Calculated properties

PBEsol+DMFT run on Pt3Nb2S8 (P-3m1, #164) finished: largest lasting moment of a d shell in the paramagnet = 0.000 μB, largest instantaneous moment of a d shell = 1.650 μB
PBEsol+DMFT run on PtCoAl (Pnma, #62) finished: largest lasting moment of a d shell in the paramagnet = 0.580 μB, largest instantaneous moment of a d shell = 1.509 μB, mass enhancement of the quasiparticles = 1.846
PBEsol+DMFT run on BaNiPdP4 (I-4m2, #119), -0.5% uniaxial strain along [100] finished: largest lasting moment of a d shell in the paramagnet = 0.068 μB, largest instantaneous moment of a d shell = 0.978 μB, mass enhancement of the quasiparticles = 1.112
PBEsol+DMFT run on BaRhO6Br (P312, #149) finished: largest lasting moment of a d shell in the paramagnet = 0.045 μB, largest instantaneous moment of a d shell = 1.178 μB
PBEsol+DMFT run on Ti2Co3Al (P4/mmm, #123), -1.5% biaxial strain in the (001) plane finished: largest lasting moment of a d shell in the paramagnet = 0.495 μB, largest instantaneous moment of a d shell = 1.607 μB, mass enhancement of the quasiparticles = 1.575
PBEsol+DMFT run on FeCo4Pt (P6/mmm) finished: largest lasting moment of a d shell in the paramagnet = 2.380 μB, largest instantaneous moment of a d shell = 2.686 μB
PBEsol+DMFT run on Be4FePb (F-43m, #216) finished: largest lasting moment of a d shell in the paramagnet = 0.138 μB, largest instantaneous moment of a d shell = 1.649 μB, mass enhancement of the quasiparticles = 1.178
PBEsol+DMFT run on ZnMnO2F2 (Cmmm, #65) finished: largest lasting moment of a d shell in the paramagnet = 2.890 μB, largest instantaneous moment of a d shell = 3.034 μB